Calculations on MnBa4Sb3O12 (space group Im-3m, no. 229) (at 300 K) with r²SCAN+U yield a median free path (heat carriers) of 25 nm, a median speed (heat carriers) of 2.9 km/s and a median lifetime (heat carriers) of 7.5 ps. Calculations on Ir2VMg (space group P4/mmm, no. 123) with r²SCAN+SOC yield an orbital moments (spins along c, Ir) of 0.006 μB and an orbital moments (spins along a, Ir) of 0.014 μB. With HSE06+SOC, we obtain for p-type conduction in SnCa2O2S2 (space group C2/m, no. 12) a highest power factor over relaxation time (300 K) of 18 ×10¹⁰ W/(m K² s), a highest power factor over relaxation time (600 K) of 45 ×10¹⁰ W/(m K² s) and a highest power factor over relaxation time (900 K) of 61 ×10¹⁰ W/(m K² s). With r²SCAN+rVV10, we obtain for MoCrSe4 (space group P-6m2, no. 187) a rms displacement at 298 K (Cr, c) of 0.099 Å, a rms displacement at 298 K (Cr, perpendicular to c) of 0.080 Å, a rms displacement at 298 K (Mo, c) of 0.086 Å, a rms displacement at 298 K (Mo, perpendicular to c) of 0.065 Å, a rms displacement at 298 K (Se, c) of 0.093 Å and a rms displacement at 298 K (Se, perpendicular to c) of 0.083 Å. With r²SCAN+U, we obtain for In2Eu3P4 (space group Pnnm, no. 58) a Curie Weiss temperature of 25 K. Calculations on ZrLaBa2O6 (space group C2/m, no. 12) with hybrid DFT (HSE06) yield a sizes of the largest moments within atomic spheres (O) of 0.46 μB. Calculations on PdVSi (space group Pnma, no. 62) with r²SCAN+SOC yield an orbital moments (spins along b, V) of -0.005 μB, an orbital moments (spins along b, Pd) of 0.003 μB, an orbital moments (spins along c, V) of -0.007 μB and an orbital moments (spins along c, Pd) of 0.001 μB. Calculations on PbRbPS4 (space group P212121, no. 19) (at 300 K) with r²SCAN+rVV10 yield a median speed (heat carriers along the worst direction) of 1.2 km/s. Calculations on Ba5Sn2Bi (space group I4/mcm) with DFT (r2SCAN) yield a nearest neighbours (Sn–Sn) of 3.02 Å, a nearest neighbours (Ba–Sn) of 3.61 Å and a nearest neighbours (Ba–Bi) of 3.83 Å. Calculations on CoCa4O6 (space group R-3c, no. 167) with r²SCAN+U yield a Curie Weiss temperature of -3.6 K. With DFT (r2SCAN), we obtain for ZnCoLa4 (space group F-43m, no. 216) an electrons outside the atoms per formula unit of 0.07. With r²SCAN+SOC, we obtain for Sr4SbNTe (space group Cmcm, no. 63) (remark: The undoped crystal's own electrons and holes change the coefficient by 10 μV/K or more up to 10¹⁹ per cm³ at 900 K, and the second set's often at heavier doping and lower temperature too. Those values hang on the gap, and on giving electrons and holes the same relaxation time. r2SCAN usually makes a gap too narrow. HSE06 gives these bands a gap of 1.09 eV) a undoped conductivity over relaxation time (300 K) of 1.6e-06 ×10¹⁸ per Ω m s. Calculations on the 189Os Mössbauer spectrum of OsGd4Br4 (space group C2/c, no. 15) with r²SCAN+rVV10 yield a quadrupole coupling (Os) of 9.64 mm/s, a field gradient Vzz (Os) of 13.5 ×10²¹ V/m² and a field gradient's asymmetry (Os) of 0.12. Calculations on RuHBr4 (space group C2/c, no. 15) with r²SCAN+rVV10 shifted to the HSE06 gap yield a direct absorption at 589 nm of 17 per μm. With r²SCAN+rVV10, we obtain for the hexagonal Y5Ge3(0001)/SiO2(101) [I-42d] interface (remark: this method failed a lab check: work of separation) a work of separation of 1.97 J/m². With r²SCAN+rVV10 with HSE06 band edges, we obtain for a bct In(110) contact on yellow TlI(111) (remark: this method failed a lab check: a barrier's change between two metals on one substrate) an electron barrier of 0.77 eV. With DFT (r2SCAN), we obtain for ZnIrNiCa2 (space group Imm2, no. 44) a field gradient Vzz (Ir) of -24.7 ×10²¹ V/m², a field gradient's asymmetry (Ir) of 0.60, a quadrupole coupling size (Ir) of 487 MHz and a highest NQR line (Ir) of 258 MHz. Calculations on the P–H complex (P_Ge–H_i) in α-quartz germanium dioxide with hybrid DFT (HSE06) (remark: the host may rearrange around P_Ge–H_i(0); shallow levels aren't counted) yield a lowest stable charge of 0 e. With HSE06+SOC, we obtain for CB electrons in ZnLa6Ge2S14 (space group P3, no. 143) a Seebeck coefficient at 900 K (doping 1e+21 per cm³) of -92 μV/K. With hybrid DFT (HSE06), we obtain for La on W's site in 2H-WS2 (space group P63/mmc) (remark: further charges may be stable) a zero phonon line (electron capture at charge 0) of 1.19 eV, a relaxation energy (electron capture at charge 0) of 0.02 eV, an emission peak if radiative (electron capture at charge 0) of 1.17 eV and an emission width at 300 K (electron capture at charge 0) of 0.08 eV. With DFT (r2SCAN), we obtain for IrNi9Ti2 (space group C2/m, no. 12) a field gradient Vzz (Ir) of 11.1 ×10²¹ V/m² and a field gradient's asymmetry (Ir) of 0.15. With DFT (r2SCAN), we obtain for SnNiOS (space group P-1, no. 2) a net moment of 0.0 μB/atom. With DFT (r2SCAN), we obtain for VPdPtAu (space group P4mm) a quadrupole coupling size (Au) of 86.6 MHz and a highest NQR line (Au) of 43.5 MHz. With r²SCAN+SOC, we obtain for Fe3Si (space group Immm) a magnetic anisotropy constant of 0.11 MJ/m³, a magnetic anisotropy energy of 0.010 meV per magnetic atom, a magnetic anisotropy field of 0.15 T, a magnetic hardness parameter of 0.20 and a bound on the energy product of 201 kJ/m³. Experiment gives Fe3Si (D0_3 (AlFe3 type), Fm-3m) a magnetic anisotropy constant of 0.0108 MJ/m³ (0 K). Calculations on BiNaCsF6 (space group P-31c, no. 163) with hybrid DFT (HSE06) yield a theoretical band gap of 1.5 eV. With DFT (r2SCAN), we obtain for CaZnIn5 (space group P4/mmm) an energy above hull of 49 meV/atom. With DFT (r2SCAN), we obtain for IrNi (space group P-6m2, no. 187) a field gradient Vzz (Ir) of 6.91 ×10²¹ V/m², a field gradient's asymmetry (Ir) of 0.00, a quadrupole coupling size (Ir) of 136 MHz and a highest NQR line (Ir) of 68.1 MHz. Calculations on VTe2 (vanadium ditelluride) (space group P63/mmc, no. 194) with r²SCAN+rVV10 yield a resistivity times mean free path along worst axis of 87.0 ×10⁻¹⁶ Ω m² and a spin polarisation of current of -30 %. With DFT (r2SCAN), we obtain for ZrIrB4 (space group Pbam) a field gradient Vzz (Ir) of 2.08 ×10²¹ V/m² and a field gradient's asymmetry (Ir) of 0.45. Calculations on C14H11ClF3N (space group P-1, no. 2) with r²SCAN+rVV10 shifted to the HSE06 gap yield a Abbe number of 7.8. With DFT (r2SCAN), we obtain for Li2IrF6 (space group P42/mnm) a quadrupole coupling size (Ir) of 839 MHz and a highest NQR line (Ir) of 421 MHz. With r²SCAN+SOC, we obtain for MnZr6Se2 (space group P-62m, no. 189) a magnetic anisotropy constant of -0.22 MJ/m³ and a magnetic anisotropy energy of -0.24 meV per magnetic atom.